Simulation summary

We ran LAK on Sn2Ge6Se6TeS (Imm2) (remark: doubtful: it includes the strain energy of another functional's geometry) and found that its SnGe3Se3Te–SnGe3Se3S mixing energy (Amm2 endmembers as reference) is 1.213 meV atom⁻¹.